Compound, Space group, System, Method, Remark, Result
Si2Ta, "P6_222, No. 180", "carbon trapped by the silicon vacancy, C next to 5 Si and 5 Ta", r²SCAN, not checked against measurements, ZPE-uncorrected E_bind(C_i–vacancy) with attraction taken as positive 1.99 eV; interstitial C–vacancy binding energy including zero-point energy (positive = attractive) 2.08 eV
AlMo3, "Pm-3n, No. 223", "carbon trapped by the molybdenum vacancy, C next to 4 Mo and 2 Al", r2SCAN+rVV10 on rescaled r2SCAN geometries, not checked against measurements, "ZPE-uncorrected E_bind(C_i–vacancy) with attraction taken as positive 1.87 eV; energy released when the vacancy captures an interstitial C atom (positive if exothermic, with r²SCAN zero-point correction) 1.91 eV"
MoP, P-6m2, "C trapped at a vacancy of P, C next to 6 Mo", r2SCAN+rVV10 on rescaled r2SCAN geometries, not checked against measurements, "ZPE-uncorrected E_bind(C_i–vacancy) with attraction taken as positive 4.90 eV; energy released when the vacancy captures an interstitial C atom (positive if exothermic, with r²SCAN zero-point correction) 4.92 eV"